Calculations on a tungsten substitutional on aluminum (W_Al) in 2H-aluminium nitride (charge +1, spin 1, about C3v symmetry) with DFT-HSE06 yield a total net spin on aluminum atoms of 0.15 electrons, a total net spin on nitrogen atoms of 0.40 electrons and a total net spin on tungsten atoms of 1.45 electrons. With DFT-HSE06, we obtain for a defect pair of a zinc substitutional on aluminum and a zinc substitutional on aluminum (Zn_Al–Zn_Al) in corundum (aluminum(III) oxide) (charge -1, spin 1/2, about C1 symmetry) (remark: HSE06, which gave the structure, may spread the hole too far) a total net spin on aluminum atoms of -0.01 electrons, a total net spin on oxygen atoms of 0.90 electrons and a total net spin on zinc atoms of 0.11 electrons.